DFT results

Formula	Symmetry	Functional	net magnetic moment μ [μ_B/atom]
La₂Pt	R3̄m	r2SCAN meta-GGA	0.00
BaWON2	P3m1	r2SCAN meta-GGA	0.00
Nb₃Fe₃C	Fd3̄m	r2SCAN meta-GGA	0.88
NaYBe₂F₈	I4̄m2	HSE06 hybrid DFT	0.00